Within r2SCAN, monoclinic intermetallic Sr2Au6ZnSn (C2/m, no. 12) is found to have a Sr 4d PDOS at EF (states/eV/Sr atom) of 0.34, an Au 5d PDOS at EF (states/eV/Au atom) of 0.057, a Zn 3d PDOS at EF (states/eV/Zn atom) of 0.007, a Sn 5s PDOS at EF (states/eV/Sn atom) of 0.047 and a Sn 5p PDOS at EF (states/eV/Sn atom) of 0.50.

rhombohedral InSiTe (R-3m, no. 166) was studied in r2SCAN + SOC, where its valence-band spin-splitting energy equals 0.00 meV, its valence-band spin-splitting constant equals 0.00 eV Å, its SOC-induced conduction-band spin splitting equals 0.00 meV and its conduction-band spin-splitting coefficient α equals 0.00 eV Å.

Within r2SCAN, TiTa3Ga2C2 (P3m1) (remark: metallic, and in good metals electrons carry most of the heat) is found to have a K/G of 1.62, a longitudinal wave speed cL of 5.66 km s⁻¹, a transverse sound velocity of 3.30 km s⁻¹, a mean sound velocity vm of 3.66 km s⁻¹, a Debye temperature TD of 452 K and a lower limit of lattice thermal conductivity of 1.2 W/mK.

Ca2Ni3RuP4 (P-4m2) was studied in r2SCAN, where its average Bader volume per Ca atom equals 12.0 Å^3, its average Bader volume per Ni atom equals 12.3 Å^3, its average Bader volume per Ru atom equals 17.1 Å^3 and its average Bader volume per P atom equals 17.1 Å^3.

monoclinic C5H5Ag2Cl2NS (P21/c, no. 14) was studied in r2SCAN+rVV10, where its energy above the convex hull equals 170 meV per atom, its cohesion energy equals 4.40 eV atom⁻¹ and its calculated density equals 3.23 g/cc.

orthorhombic rhodium zinc boride (Rh4ZnB3) (Pmmm, no. 47) was studied in r2SCAN, where its imaginary part of the interband dielectric function at 3 eV equals 12 and its imaginary part of the interband dielectric function at 5 eV equals 9.7.

tetragonal LiPS4Zn (I-4, no. 82) was studied in r2SCAN, where its K/G equals 2.00, its longitudinal wave speed cL equals 4.68 km s⁻¹, its transverse sound velocity equals 2.56 km s⁻¹, its mean sound velocity vm equals 2.86 km s⁻¹, its Debye temperature TD equals 307 K and its lower limit of lattice thermal conductivity equals 0.71 W/mK.

orthorhombic intermetallic CaAgZn (Ima2, no. 46) was studied in r2SCAN, where its 4d-projected electron count per Ag site in the occupied bands equals 9.9, its Ag 4d-band center vs. EF (occupied states) equals -5.07 eV, its 3d-projected electron count per Zn site in the occupied bands equals 10 and its Zn 3d-band center vs. EF (occupied states) equals -7.36 eV.

triclinic BrS3Tl (P-1, no. 2) was studied in r2SCAN+rVV10, where its hole effective mass at 13° from the a axis equals 0.44 mₑ and its hole mass mh at 12° off the b-axis equals 0.66 mₑ.

Within r2SCAN+rVV10, monoclinic Po3Sc2 (C2/m, no. 12) is found to have a CIE L* of 71, a redness (a*) of 3, a CIE b* of 5 and a C*ab of 6.

Within r2SCAN, Cs3Ag2AcF9 (P-3m1) is found to have an average Bader charge of Cs of 0.92 e, an average Bader charge of Ag of 1.02 e, an average Bader charge of Ac of 2.42 e and an average Bader charge of F of -0.80 e.

hexagonal magnesium rhodium platinum germanide (Mg4RhPtGe2) (P-6m2, no. 187) was studied in r2SCAN, where its elastic constant C11 equals 218 GPa, its elastic constant C12 equals 107 GPa, its elastic constant C13 equals 34.4 GPa, its elastic constant C33 equals 146 GPa and its elastic constant C44 equals 55.9 GPa.

Within r2SCAN, orthorhombic intermetallic LaYAgAu (Amm2, no. 38) is found to have a real permittivity ε′ at 633 nm of -8.4 and an ε2 at 633 nm of 11.

rhombohedral calcium manganese indium selenide (CaMnIn4Se8) (R3m, no. 160) was studied in r2SCAN+rVV10, where its Ca 3d PDOS at EF (states/eV/Ca atom) equals 0.012, its Mn 3d PDOS at EF (states/eV/Mn atom) equals 0.12, its In 5s PDOS at EF (states/eV/In atom) equals 0.007, its In 5p PDOS at EF (states/eV/In atom) equals 0.003 and its Se 4p PDOS at EF (states/eV/Se atom) equals 0.047.

Within r2SCAN, Na2PdPb (C2/m) is found to have a ρλ product along the least favorable axis of 34.8 ×10⁻¹⁶ Ω m².

Within r2SCAN, orthorhombic intermetallic ErAl (Pbcm, no. 57) is found to have an average Bader charge of Er of 1.21 e and an average Bader charge of Al of -1.21 e.